Simulation summary

formula, case, theory, remark, result
a-In–Ga–Zn–O with cation ratio In:Ga:Zn = 1:3:2, "Zn atom (bonded to 4 O; 2.68 Å from the defect) at interstitial H (charge +1; as a hydroxyl; nearest metals Ga at 2.5 Å, In at 2.6 Å, Zn at 2.7 Å, Ga at 2.9 Å and Ga at 3.3 Å)", HSE06 on r2SCAN geometries, "such values missed their lab check; a learned potential made the glass; the sign means little, as η is near 1", quadrupole coupling C_Q of ⁶⁷Zn -25.5 MHz
a-In–Ga–Zn–O with cation ratio In:Ga:Zn = 2:1:2, "Zn atom (bonded to 4 O; 3.21 Å from the defect) at interstitial H (charge -1; as H on metal; nearest metals In at 1.9 Å, In at 2.0 Å, Zn at 3.1 Å, Zn at 3.2 Å and In at 3.3 Å)", r2SCAN, such values missed their lab check; a learned potential made the glass; the structure isn't a minimum in HSE06; usually not the lowest form at this charge, quadrupole coupling C_Q of ⁶⁷Zn 26.7 MHz; field-gradient asymmetry η 0.47
amorphous In-Zn-O with In:Zn = 1:1, "Zn atom (bonded to 4 O; 3.52 Å from the defect) at an O vacancy holding one H (charge -1; as H on metal; the missing O was bonded to 3 In and 1 Zn; nearest metals In at 1.7 Å, In at 2.3 Å, In at 2.5 Å, In at 2.5 Å and Zn at 3.5 Å)", LAK on r2SCAN geometries, "such values missed their lab check; a learned potential made the glass; it may ionize in a larger cell; metals trap two of the electrons, and in HSE06 such forms are almost never as stable as charge +1", quadrupole coupling C_Q of ⁶⁷Zn 25.1 MHz
a-In–Ga–Zn–O with cation ratio In:Ga:Zn = 5:1:6, "Zn atom (bonded to 3 O and 1 H; to 4 O without the defect; 1.99 Å from the defect) at an O vacancy holding one H (charge +1; as H on metal; the missing O was bonded to 2 In and 2 Zn; nearest metals Zn at 2.0 Å, In at 2.2 Å, Zn at 2.2 Å, In at 2.3 Å and Ga at 3.7 Å)", r2SCAN, "such values missed their lab check; a learned potential made the glass; the sign means little, as η is near 1", quadrupole coupling C_Q of ⁶⁷Zn -40.6 MHz; field-gradient asymmetry η 0.98
amorphous In-Zn oxide (In:Zn = 1:5), "Zn atom (bonded to 4 O; 3.77 Å from the defect) at an O vacancy (charge +2; the missing O was bonded to 4 Zn; nearest metals Zn at 2.1 Å, Zn at 2.5 Å, Zn at 2.6 Å, Zn at 2.7 Å and Zn at 3.7 Å)", r2SCAN, such values missed their lab check; a learned potential made the glass; includes a lasting rearrangement of the glass, quadrupole coupling C_Q of ⁶⁷Zn 15.9 MHz; field-gradient asymmetry η 0.82
non-crystalline InGaZnO₄ formed by cooling at 270 kelvin per picosecond, "Zn atom (bonded to 4 O; 2.47 Å from the defect) at an O vacancy holding two H (charge +2; as one H on metal and a hydroxyl; the missing O was bonded to 1 In, 1 Ga and 2 Zn; nearest metals Ga at 1.8 Å, In at 2.1 Å, Zn at 2.4 Å, Zn at 2.5 Å and In at 3.5 Å)", LAK on r2SCAN geometries, such values missed their lab check; a learned potential made the glass, quadrupole coupling C_Q of ⁶⁷Zn -20.7 MHz
amorphous In-Ga-Zn oxide (In:Ga:Zn = 2:2:1), "Zn atom (bonded to 4 O at 1.91 to 2.09 Å), defect-free, quenched sample 3", HSE06 on r2SCAN geometries, such values missed their lab check; a learned potential made the glass, quadrupole coupling C_Q of ⁶⁷Zn 29.0 MHz
amorphous In-Ga-Zn oxide (In:Ga:Zn = 1:1:4), "Zn atom (bonded to 3 O and 1 H; to 4 O without the defect; 1.77 Å from the defect) at an O vacancy holding one H (charge +1; as H on metal; the missing O was bonded to 1 In and 3 Zn; nearest metals Zn at 1.7 Å, Zn at 1.9 Å, In at 2.2 Å, Zn at 2.5 Å and Ga at 3.6 Å)", r2SCAN, such values missed their lab check; a learned potential made the glass, quadrupole coupling C_Q of ⁶⁷Zn -19.1 MHz; field-gradient asymmetry η 0.85
a-In–Ga–Zn–O with cation ratio In:Ga:Zn = 2:1:3, "Zn atom (neighbours O at 1.98, 2.01, 2.03 and 2.03 Å; nearest metal Zn at 2.90 Å; 1.84 Å from the defect) at an O vacancy (charge +2; the missing O was bonded to 1 In, 1 Ga and 2 Zn; nearest metals Zn at 1.8 Å, In at 2.1 Å, Zn at 2.5 Å, Ga at 2.7 Å and Zn at 3.1 Å)", r2SCAN, such values missed their lab check; a learned potential made the glass; includes a lasting rearrangement of the glass, quadrupole coupling C_Q of ⁶⁷Zn 17.1 MHz; field-gradient asymmetry η 0.56
amorphous In-Ga-Zn oxide (In:Ga:Zn = 1:3:6), "Zn atom (bonded to 4 O; 3.56 Å from the defect) at an O vacancy (charge +2; the missing O was bonded to 1 Ga and 2 Zn; nearest metals Zn at 1.9 Å, Ga at 2.4 Å, Zn at 2.5 Å, Ga at 2.8 Å and Zn at 3.6 Å)", r2SCAN, such values missed their lab check; a learned potential made the glass, quadrupole coupling C_Q of ⁶⁷Zn 28.0 MHz; field-gradient asymmetry η 0.19
amorphous In-Ga-Zn oxide (In:Ga:Zn = 3:2:1), "Zn atom (bonded to 5 O at 1.93 to 2.18 Å), defect-free, quenched sample 2", r2SCAN, such values missed their lab check; a learned potential made the glass, quadrupole coupling C_Q of ⁶⁷Zn 25.7 MHz; field-gradient asymmetry η 0.77
a-In–Ga–Zn–O with cation ratio In:Ga:Zn = 5:1:3, "Zn atom (bonded to 4 O; 2.42 Å from the defect) at interstitial H (charge +1; as a hydroxyl; nearest metals Zn at 2.4 Å, In at 2.7 Å, In at 2.9 Å, In at 2.9 Å and In at 2.9 Å)", HSE06 on r2SCAN geometries, such values missed their lab check; a learned potential made the glass; includes a lasting rearrangement of the glass, quadrupole coupling C_Q of ⁶⁷Zn -17.2 MHz